| Formula | System | Theory | Remark | Result |
|---|---|---|---|---|
| OH-terminated α-cristobalite SiO2(101) with 4.9 OH nm⁻² as single silanols | reaction Ge-O-H* + ZnEt2 → Ge-O-ZnEt* + C2H6 (next cycle's ligand exchange; following O-H* + GeCl4 → O-GeCl3* + HCl and then O-GeCl3* + H2O → O-GeCl2(OH)* + HCl and then O-GeCl2(OH)* + H2O → O-GeCl(OH)2* + HCl and then O-GeCl(OH)2* + H2O → O-Ge(OH)3* + HCl; the grafted Ge is bonded to one O of the surface), A_cell = 1.63 nm² | HSE06-D3(BJ)//r2SCAN+rVV10 | - | calculated energy gap of the unreacted thin slab including surface states 7.56 eV; pre-reaction HOMO level of the slab relative to E_vac -9.00 eV; lowest unoccupied eigenvalue of the slab prior to the step (E_vac = 0) -1.44 eV; calculated thin-slab E_g at the TS including surface states 5.26 eV |
| clean (110) facet of GaP | etch step *PH2 + *PH → *P + PH3(g) (PH3 forming from PH2 and a neighbouring PH; once the site has reacted with 3 HF), A_cell = 1.25 nm² | HSE06-D3(BJ)//r2SCAN+rVV10 | its k-points omit Γ, so the gap may be too wide; the initial surface may have a lower form | calculated E_gap (thin slab, incl. surface states, before reaction) 2.35 eV; E_HOMO (slab, before reaction, vs. vacuum) -6.26 eV; vacuum-referenced lowest unoccupied eigenvalue of the slab prior to the step -3.92 eV |
| H-terminated Si0.5Ge0.5(100)-(2×1) with one H per dimer atom | etch step (*Si)GeH3 + *Ge-H → *Si + *Ge + GeH4(g) (GeH4 leaving, with a neighbour's H; once the site has reacted with 2 H2), initial coordination shell of the reacting Ge: 3 H at 1.53, 1.53 and 1.54 Å plus 1 Si at 2.40 Å, scissile bond 2.40 Å, supercell area 1.22 nm² | HSE06-D3(BJ)//r2SCAN+rVV10 | its k-points omit Γ, so the gap may be too wide; one random arrangement of the alloy | calculated E_gap (thin slab, incl. surface states, before reaction) 2.21 eV; E_HOMO (slab, before reaction, vs. vacuum) -5.31 eV; vacuum-referenced lowest unoccupied eigenvalue of the slab prior to the step -3.11 eV; calculated E_g of the thin slab at the TS, surface states included 0.91 eV |
| Ge(100)-(2×1), with one H on each dimer atom | etch step F2(g) → F (on a further Ge and a further Ge) + F (on the site's neighbour Ge), with the surface's Ge-Ge parted (the first reaction of F2 near the Ge-Ge back bond of (*Ge)2(*GeH)GeF), 1.28 nm² cell | HSE06-D3(BJ)//r2SCAN+rVV10 | its k-points omit Γ, so the gap may be too wide | calculated E_gap (thin slab, incl. surface states, before reaction) 1.75 eV; E_HOMO (slab, before reaction, vs. vacuum) -5.41 eV; vacuum-referenced lowest unoccupied eigenvalue of the slab prior to the step -3.66 eV; calculated band gap of the thin slab with adsorbed products, including surface states 1.47 eV |